According to r2SCAN, hexagonal Al3 Ni1 Rh2 Zr3 (space group P-62m) has a mean Bader basin volume V_Bader of Zr of 14.0 Å3, a mean Bader basin volume V_Bader of Ni of 24.6 Å3, a mean Bader basin volume V_Bader of Rh of 25.7 Å3 and a mean Bader basin volume V_Bader of Al of 10.8 Å3.

At the r2SCAN level, cubic Au2 N1 O1 Ti6 (space group Fm-3m) shows a Ti–N nearest-neighbor distance of 2.04 angstrom, a Ti–O nearest-neighbor distance of 2.08 angstrom and a Ti–Au nearest-neighbor distance of 2.91 angstrom.